- BaHf3O9Sr2 [P4/mmm]: MACE-MPA-0+D3(BJ) (machine-learned potential) stiffness matrix element C44 85.93 GPa, νH 0.249, isotropic aggregate VP 6.254 km s⁻¹, shear sound speed (polycrystalline) 3.616 km s⁻¹, Debye temperature from elastic constants 493.6 K